DFT results

With optB88-vdW//rev-vdW-DF2, we obtain for the surface reaction ZnCl(ads) → Zn(ads) + Cl(ads) on Ru(0001) (remark: the same calculation in rev-vdW-DF2 missed its lab check) an activation barrier from the adsorbed reactant of 0.00 eV.
Calculations on a Ga DB (As_2O back-bonded) near Al₂O₃/GaAs(001) with Ga termination (0.5 Å into the GaAs from interface 2, the lower cation-terminated (001) face of GaAs against Al2O3, total charge 0, reaction: Ga• + H2O → Ga-OH + H) with r²SCAN+rVV10 (remark: one path at one site in one model; the released atom ends up bonded, not free; not checked against measurements) yield an energy of the transition state relative to the neutral dangling bond alone and H2O in the gas of 0.18 eV.
Calculations on a Nb_{Si} center in α-quartz SiO₂ (total magnetic moment 2 μB for q = -1 and 1 μB for q = -2) with DFT-r2SCAN (remark: a lower electronic state was found; one vibration describes it poorly; from an extrapolated curve; such barriers missed their lab check, and real ones can be far lower) yield a Marcus capture barrier (electron capture at charge -1) of 0.63 eV and a Marcus capture barrier (hole capture at charge -2) of 0.83 eV.
Calculations on a Ga atom (with a share of the trapped electrons; neighbours O at 1.89, 1.91, 2.04 and 2.10 Å; nearest metal Ga at 2.45 Å; 2.42 Å from the defect) at interstitial H (charge -1; as a hydroxyl; nearest metals Ga at 2.4 Å, Zn at 2.7 Å, Ga at 2.9 Å, In at 3.1 Å and In at 3.2 Å) in amorphous InGaZnO_x (In/Ga/Zn molar ratio 1/3/2) with HSE06 on r²SCAN geometries (remark: such values missed their lab check; a learned potential made the glass; metals trap two of the electrons, and in HSE06 such forms are almost never as stable as charge +1; includes a lasting rearrangement of the glass) yield a quadrupole coupling C_Q of ⁷¹Ga of -18.5 MHz and a field-gradient asymmetry η of 0.75.
Calculations on the reaction CH₂CCHCCH(a) → CHCCHCCH(a) + H(a) on PtSi(011), Si termination, b < a < c axis convention with r²SCAN+rVV10//rev-vdW-DF2 (remark: not checked against measurements) yield a reaction energy (each species adsorbed separately) of -0.07 eV.
Calculations on a short-circuited Pt(001)/PbTiO₃(001)/Pt(001) capacitor with a tetragonal P4mm film (9 cation planes thick, ending in PbO, fcc Pt strained to fit the film, abrupt single-domain model) with LDA on r²SCAN+rVV10 geometries (remark: not checked against measurements; the film is so thin that its interfaces distort its middle) yield an out-of-plane electric field in the film (negative if it opposes the polarization) of -1.6 MV/cm.
Calculations on the gas-phase reaction of TiBr₄ with (CH₃)₃CNH₂ to form Ti((CH₃)₃CNH)Br₃ by proton transfer and HBr elimination with transition-state theory with Eckart tunneling on ωB97M-V//ωB97X-D3(BJ) (remark: this method missed its lab check on rates) yield a log10 of the reaction probability per collision (100 °C, high-pressure limit) of -12.4, a log10 of the reaction probability per collision (200 °C, high-pressure limit) of -11.0, a log10 of the reaction probability per collision (300 °C, high-pressure limit) of -10.0 and a log10 of the reaction probability per collision (400 °C, high-pressure limit) of -9.3.
Calculations on the reaction HCOOH* + O* → HCOO* + OH* on W(110) with RPBE//rev-vdW-DF2 yield an activation barrier from the separately adsorbed reactants of 0.47 eV.